formula, symmetry, theory, remark, net magnetic moment μ [μB per atom]
NbCo2Ni, R-3m, r2SCAN, the magnetic order is undecided, 0.2